Simulation summary

Within HSE06 on r²SCAN geometries, an In atom (bonded to 5 O; to 6 O without the defect; 2.05 Å from the defect) at an O vacancy (charge +2; the missing O was bonded to 2 In and 2 Zn; nearest metals In at 2.0 Å, Zn at 2.2 Å, Zn at 2.3 Å, Ga at 3.4 Å and Ga at 3.8 Å) in amorphous InGaZnO4 with a low mass density of 5.24 g cm⁻³ (remark: such values missed their lab check, which had only other elements; a learned potential made the glass; includes a lasting rearrangement of the glass) is found to have an indium-115 quadrupolar coupling C_Q of 332 MHz.